Computed values

[transition-state theory on optB88-vdW//r2SCAN+rVV10] clean (110) surface of tungsten, reaction [C4H10O3Si]H* + Hf(NMe2)4 → [C4H10O3Si]Hf(NMe2)3* + HNMe2 (Hf(NMe2)4 = tetrakis(dimethylamido)hafnium) at a full inhibitor layer of butyltrihydroxysilane (bound by Si(nBu)(OH)3 → SiC4H11O3* + ½ H2; 5.4 per nm²), less one molecule per cell,, cell footprint 1.48 nm², gas pressure set to 10 Pa (remark: not checked against measurements; the reference layer relaxed to a lower form; with estimated vibrations): base-10 logarithm of the per-site net rate in s⁻¹ at 150 °C, assuming no competing reactions = -12.3, base-10 logarithm of the per-site net rate in s⁻¹ at 250 °C, assuming no competing reactions = -11.3, base-10 logarithm of the per-site net rate in s⁻¹ at 350 °C, assuming no competing reactions = -10.5
[transition-state theory on r2SCAN+rVV10] amorphous SiO2 film surface with an areal OH density of 4.1/nm², reaction O-H* + CCTBA → O-Co2(CO)6(C6H10·H)* (CCTBA = dicobalt hexacarbonyl tert-butylacetylene) at a full inhibitor layer of (dimethylamino)trimethylsilane (bound by SiMe3(NMe2) + H* → SiC3H9* + C2H7N; 2.8 per nm²), less one molecule per cell,, cell footprint 1.45 nm², gas pressure set to 10 Pa (remark: not checked against measurements; no saddle was found; one patch of a glass that a learned potential made; the product can fall back, so it assumes a further step that takes 1 s; the products lie above the transition state; the slab has a lower form; with estimated vibrations): base-10 logarithm of the per-site net rate in s⁻¹ at 150 °C, assuming no competing reactions = -28.6, base-10 logarithm of the per-site net rate in s⁻¹ at 250 °C, assuming no competing reactions = -26.3, base-10 logarithm of the per-site net rate in s⁻¹ at 350 °C, assuming no competing reactions = -24.7
[transition-state theory on ωB97M-V//r2SCAN+rVV10] amorphous HfO2 film surface with an areal OH density of 6.7/nm², reaction Si2H6 → SiH3* + SiH3*, cell footprint 1.19 nm², gas pressure set to 10 Pa (remark: r2SCAN+rVV10 missed its lab check on sticking probabilities; one patch of a glass that a learned potential made; other bonds change too; the product can fall back, so it assumes a further step that takes 1 s; with estimated vibrations): base-10 logarithm of the per-site net rate in s⁻¹ at 150 °C, assuming no competing reactions = -6.2, base-10 logarithm of the per-site net rate in s⁻¹ at 250 °C, assuming no competing reactions = -7.6, base-10 logarithm of the per-site net rate in s⁻¹ at 350 °C, assuming no competing reactions = -8.6, base-10 logarithm of the per-site net rate in s⁻¹ at 450 °C, assuming no competing reactions = -9.2
[transition-state theory on optB88-vdW//r2SCAN+rVV10] Ru(0001)-(2×2)-O (0.25 ML, hcp sites), reaction Ru(EtCp)2 → C14H17Ru* + H* (by C-H scission, on the surface's metal atoms; Ru(EtCp)2 = bis(ethylcyclopentadienyl)ruthenium) at a full inhibitor layer of (dimethylamino)trimethylsilane (bound by SiMe3(NMe2) → SiC3H9* + C2H6N*; 1.1 per nm²), cell footprint 1.76 nm², gas pressure set to 10 Pa (remark: not checked against measurements; assumes that the H is carried off; the inhibitors move aside, over an unknown barrier; with estimated vibrations): base-10 logarithm of the per-site net rate in s⁻¹ at 150 °C, assuming no competing reactions = -3.2, base-10 logarithm of the per-site net rate in s⁻¹ at 250 °C, assuming no competing reactions = -2.6, base-10 logarithm of the per-site net rate in s⁻¹ at 350 °C, assuming no competing reactions = -2.2
[transition-state theory on rev-vdW-DF2//r2SCAN+rVV10] bare Cu(111), reaction [C6H6N]* + AlCl3 → Cl* + [C6H6N]AlCl2 at a full inhibitor layer of aniline (bound by aniline → C6H6N* + ½ H2; 5.4 per nm²), 1.48 nm² cell, gas at 10 Pa (remark: not checked against measurements; a lower path may exist; a surface atom is drawn up, over an unknown barrier; an inhibitor lifts off the surface, over an unknown barrier; from a constrained structure, not a true saddle; includes a rearrangement of the surface; the final products' energy is unknown; with estimated vibrations): base-10 logarithm of the per-site net rate in s⁻¹ at 150 °C, assuming no competing reactions = -22.2, base-10 logarithm of the per-site net rate in s⁻¹ at 250 °C, assuming no competing reactions = -17.8, base-10 logarithm of the per-site net rate in s⁻¹ at 350 °C, assuming no competing reactions = -14.8
[transition-state theory on rev-vdW-DF2//r2SCAN+rVV10] clean (100) surface of TiN, reaction Ru(tmm)(CO)3 → Ru(tmm)(CO)2* + CO* (Ru(tmm)(CO)3 = tricarbonyl(trimethylenemethane)ruthenium) at a full inhibitor layer of benzoic acid (bound by PhCOOH → C7H5O2* + ½ H2; 5.6 per nm²), less one molecule per cell,, cell footprint 1.78 nm², gas pressure set to 10 Pa (remark: not checked against measurements; from a constrained structure, not a true saddle; other bonds change too; the final products' energy is unknown; with estimated vibrations): base-10 logarithm of the per-site net rate in s⁻¹ at 150 °C, assuming no competing reactions = -50.8, base-10 logarithm of the per-site net rate in s⁻¹ at 250 °C, assuming no competing reactions = -41.6, base-10 logarithm of the per-site net rate in s⁻¹ at 350 °C, assuming no competing reactions = -35.3
[transition-state theory on r2SCAN+rVV10] bare cubic TaN(100), distorted, reaction MoCl5 → MoCl4* + Cl* at a full inhibitor layer of bis(dimethylamino)dimethylsilane (bound by SiMe2(NMe2)2 → SiC4H12N* + C2H6N*; 1.3 per nm²), 1.54 nm² cell, gas at 10 Pa (remark: not checked against measurements; its electronic state is in doubt; the ideal slab's distortion is peculiar to this cell; the product can fall back, so it assumes a further step that takes 1 s; with estimated vibrations): base-10 logarithm of the per-site net rate in s⁻¹ at 250 °C, assuming no competing reactions = -4.9, base-10 logarithm of the per-site net rate in s⁻¹ at 400 °C, assuming no competing reactions = -3.8, base-10 logarithm of the per-site net rate in s⁻¹ at 550 °C, assuming no competing reactions = -3.1